Calculated properties

PBEsol run on TaRhAl2 (P4/mmm, no. 123), (110)-oriented surface, 12.4 Å thick film finished: WF = 4.51 eV